Simulation summary

Calculations on the C_O defect in beta-Ga2O3 (on the O site with 3 Ga neighbours at a mean 1.91 Å, net spin 0 μB at charge +2 and 1 μB at charge +1, in a metastable form at charge +1) with HISS (remark: one charge is never the lowest (negative U); such barriers missed their lab check, and real ones can be far lower) yield a classical electron capture barrier at charge +2 from the configuration coordinate diagram of 0.06 eV and a Marcus barrier for electron capture in charge state +2 of 0.04 eV.
Calculations on the Zn_Si defect in Si (net spin 1 μB at charge -1 and 0 μB at charge -2) with HISS (remark: this level is far from its measurements; from an extrapolated curve; such barriers missed their lab check, and real ones can be far lower) yield a ΔEb for hole capture, q = -2 (classical, from potential energy curves along the configuration coordinate) of 0.99 eV.
Calculations on interstitial Rh in monoclinic HfO2 (P21/c) (net spin 1 μB at charge 0 and 0 μB at charge -1) with DD-r²SCAN (remark: one charge is never the lowest (negative U); a lower electronic state was found; one vibration describes it poorly; such barriers missed their lab check, and real ones can be far lower) yield a classical electron capture barrier at charge 0 from the configuration coordinate diagram of 0.00 eV and a Marcus barrier for electron capture in charge state 0 of 0.01 eV.
With DD-r²SCAN, we obtain for the Os_Zr defect in monoclinic ZrO2 (P2_1/c) (net spin 1 μB at charge -1 and 0 μB at charge -2) (remark: the carrier changes its orbital on the way; such barriers missed their lab check, and real ones can be far lower) a classical electron capture barrier at charge -1 from the configuration coordinate diagram of 0.01 eV and a Marcus barrier for electron capture in charge state -1 of 0.00 eV.
Calculations on the Ga_Al defect in alpha-Al2O3 (net spin 0 μB at charge 0 and 1 μB at charge -1) with DD-r²SCAN (remark: one charge is never the lowest (negative U); from an extrapolated curve; such barriers missed their lab check, and real ones can be far lower) yield a classical electron capture barrier at charge 0 from the configuration coordinate diagram of 0.13 eV and a Marcus barrier for electron capture in charge state 0 of 0.13 eV.
Calculations on P on Ga's site in zinc-blende GaAs (F-43m) (net spin 0 μB at charge +2 and 1 μB at charge +1) with r2SCAN (remark: from an extrapolated curve; such barriers missed their lab check, and real ones can be far lower) yield a classical electron capture barrier at charge +2 from the configuration coordinate diagram of 0.23 eV.
With HISS, we obtain for the P_Si–H_i center in 4H-SiC (on the hexagonal site of Si, net spin 1 μB at charge +1 and 0 μB at charge 0, in a metastable form at charge +1) (remark: one charge is never the lowest (negative U); such barriers missed their lab check, and real ones can be far lower) a classical electron capture barrier at charge +1 from the configuration coordinate diagram of 1.90 eV, a Marcus barrier for electron capture in charge state +1 of 0.92 eV, a ΔEb for hole capture, q = 0 (classical, from potential energy curves along the configuration coordinate) of 0.00 eV and a Marcus-theory energy barrier to hole capture, initial charge 0 of 0.00 eV.
With HSE06, we obtain for P on Si's site in α-quartz SiO2 (P3221) (net spin 1 μB at charge 0 and 0 μB at charge -1, in a metastable form at charge 0) (remark: one charge is never the lowest (negative U); one vibration describes it poorly; such barriers missed their lab check, and real ones can be far lower) a classical electron capture barrier at charge 0 from the configuration coordinate diagram of 0.00 eV, a Marcus barrier for electron capture in charge state 0 of 0.02 eV, a ΔEb for hole capture, q = -1 (classical, from potential energy curves along the configuration coordinate) of 1.90 eV and a Marcus-theory energy barrier to hole capture, initial charge -1 of 0.47 eV.
Calculations on a vacancy of Ga in wurtzite GaN (P63mc) (net spin 2 μB at charge -1 and 1 μB at charge -2) with HSE06 (remark: the carrier changes its orbital on the way; from an extrapolated curve; such barriers missed their lab check, and real ones can be far lower) yield a ΔEb for hole capture, q = -2 (classical, from potential energy curves along the configuration coordinate) of 1.28 eV.
Calculations on the Au_Ga defect in InGaZnO4 (P2/m) (with its cations ordered, net spin 0 μB at charge 0 and 1 μB at charge -1) with r2SCAN (remark: such barriers missed their lab check, and real ones can be far lower) yield a classical electron capture barrier at charge 0 from the configuration coordinate diagram of 0.21 eV and a ΔEb for hole capture, q = -1 (classical, from potential energy curves along the configuration coordinate) of 0.21 eV.
With r2SCAN, we obtain for the Pt_Hf defect in HfZrO4 (Pc) (net spin 0 μB at charge -2 and 1 μB at charge -3, in a metastable form at charge -3) (remark: one charge is never the lowest (negative U); such barriers missed their lab check, and real ones can be far lower) a classical electron capture barrier at charge -2 from the configuration coordinate diagram of 0.10 eV.
Calculations on the P_Si–H_i center in beta-Si3N4 (P6_3/m) (net spin 1 μB at charge -1 and 0 μB at charge -2) with HISS (remark: it has rearranged away from the named sites; one charge is never the lowest (negative U); such barriers missed their lab check, and real ones can be far lower) yield a classical electron capture barrier at charge -1 from the configuration coordinate diagram of 0.13 eV, a Marcus barrier for electron capture in charge state -1 of 0.06 eV and a Marcus-theory energy barrier to hole capture, initial charge -2 of 2.16 eV.
Calculations on the Ta_Ge defect in Ge (net spin 1 μB at charge 0 and 2 μB at charge -1) with HISS (remark: from an extrapolated curve; such barriers missed their lab check, and real ones can be far lower) yield a ΔEb for hole capture, q = -1 (classical, from potential energy curves along the configuration coordinate) of 1.55 eV.
With r2SCAN, we obtain for the V_Si defect in hafnon (HfSiO4) (net spin 2 μB at charge -2 and 1 μB at charge -3) (remark: one charge is never the lowest (negative U); the spin is unsure; the carrier changes its orbital on the way; from an extrapolated curve; such barriers missed their lab check, and real ones can be far lower) a ΔEb for hole capture, q = -3 (classical, from potential energy curves along the configuration coordinate) of 0.19 eV.
With DD-r²SCAN, we obtain for the Mn_Zn defect in ZnO (net spin 3 μB at charge +2 and 4 μB at charge +1) (remark: the carrier changes its orbital on the way; from an extrapolated curve; such barriers missed their lab check, and real ones can be far lower) a classical electron capture barrier at charge +2 from the configuration coordinate diagram of 0.58 eV, a Marcus barrier for electron capture in charge state +2 of 0.71 eV and a Marcus-theory energy barrier to hole capture, initial charge +1 of 0.12 eV.
With HISS, we obtain for Cd on Al's site in wurtzite AlN (P63mc) (net spin 2 μB at charge +1 and 1 μB at charge 0) (remark: from an extrapolated curve; such barriers missed their lab check, and real ones can be far lower) a ΔEb for hole capture, q = 0 (classical, from potential energy curves along the configuration coordinate) of 0.00 eV.
Calculations on the Ga_P defect in InP (net spin 2 μB at charge 0 and 1 μB at charge -1) with HISS (remark: the spin is unsure; the carrier changes its orbital on the way; from an extrapolated curve; such barriers missed their lab check, and real ones can be far lower) yield a classical electron capture barrier at charge 0 from the configuration coordinate diagram of 0.14 eV and a ΔEb for hole capture, q = -1 (classical, from potential energy curves along the configuration coordinate) of 0.52 eV.
Calculations on Se on Si's site in zinc-blende SiGe (F-43m) (an ordered alloy, net spin 1 μB at charge +1 and 0 μB at charge 0) with HSE06 (remark: from an extrapolated curve; such barriers missed their lab check, and real ones can be far lower) yield a classical electron capture barrier at charge +1 from the configuration coordinate diagram of 0.98 eV.